Calculated properties

Crystal; Space group; Case; lab value; Theory; Remark; Result
Ag2HgSiTe3Se; Cm; -; -; r²SCAN+SOC; The undoped crystal's own electrons and holes change the coefficient by 10 μV/K or more up to 10¹⁸ per cm³ at 600 K and up to 10¹⁹ at 900 K, and the second set's often at heavier doping and lower temperature too. Those values, of which some even have their sign reversed, hang on the gap, and on giving electrons and holes the same relaxation time. r2SCAN usually makes a gap too narrow. HSE06 gives these bands a gap of 0.83 eV; "intrinsic conductivity per unit relaxation time (σ/τ) along the best-conducting principal axis at T = 300 K 0.00035 ×10¹⁸ per Ω m s; intrinsic conductivity per unit relaxation time (σ/τ) along the best-conducting principal axis at T = 600 K 0.082 ×10¹⁸ per Ω m s; intrinsic conductivity per unit relaxation time (σ/τ) along the best-conducting principal axis at T = 900 K 0.75 ×10¹⁸ per Ω m s; intrinsic conductivity per relaxation time σ/τ at 300 K along the second most conductive axis 0.00014 ×10¹⁸ per Ω m s; intrinsic conductivity per relaxation time σ/τ at 600 K along the second most conductive axis 0.033 ×10¹⁸ per Ω m s; intrinsic conductivity per relaxation time σ/τ at 900 K along the second most conductive axis 0.30 ×10¹⁸ per Ω m s"
SnV4S8; F-43m; -; -; r²SCAN+U and PBEsol+U; -; maximum polar LO phonon wavenumber 407 cm⁻¹
neodymium oxide (Nd2O3); No. 164; -; refractive index = 1.95 (at 2000 nm); HSE06; -; "electronic part of the relative permittivity (ε_el) 4.14; refractive index (RI) 2.03; Δn 0.035; R (below E_g) 0.116; electronic contribution to the polarizability 9.45 Å³ per formula unit"
AlF3; P4/nmm; at 300 K; AlF3 (phase not stated): thermal conductivity = 0.31 W/(m K) (cross-plane, 0.194-0.544 um film on sapphire); r²SCAN; -; "κ_lat 4.6 W m-1 K-1; lattice thermal conductivity κ_l in the absence of isotopic disorder 4.6 W m-1 K-1; phonon thermal conductivity κ_ph in grains of size 100 nm 4.1 W m-1 K-1; thermal diffusivity α (lattice only) 1.7 mm²/s; C_V 2.64 MJ/(m³ K); heat-capacity-weighted anharmonic phonon linewidth as a percentage of frequency 2.0"